Computed values

## zinc-blende ZnSe, with r2SCAN cell and atomic positions
r²SCANh results
computed least direct gap: 2.47 eV
observed: band gap = 2.7 eV (zincblende, 298 K)

## rhombohedral AgTaO₃ (R3c)
PBE0 results
computed least direct gap: 4.37 eV

## PbCuAsS₃ (Pmn2₁)
vdW-DF-cx results
computed least direct gap: 0.76 eV
observed: band gap = 1.33 eV (295 K)

## RbAuCl₄ (C2/c), geometry: r2SCAN-rVV10
evGW0 results
computed least direct gap: 4.79 eV